Calculated properties

r²SCAN+rVV10 gives orthorhombic Tl4PbI6 (Pbam, orthorhombic) an electrons per atom (filled shells, I 5p) of 5.2 and a band centre from the valence band top (filled shells, I 5p) of -1.50 eV.

r²SCAN+rVV10 gives CuAu-ordered In0.5Al0.5As (P-4m2, tetragonal) a hole mass (in the ab plane) of 0.36 m_e and a hole mass (along c) of 0.49 m_e.